Task: estimate the HSE result for an adsorbed Ni adatom on a free-standing pentagonal PdS2 sheet one layer thick (remark: such sites, shapes and spins missed their lab check).
Answer: Bader (QTAIM) charge of the Ni atom, q = 0 0.74 e, net magnetic moment from spin at q = -1 1 Bohr magnetons, d_min(Ni–S) in charge state -1 2.09 Å and Bader (QTAIM) charge of the Ni atom, q = -1 0.50 e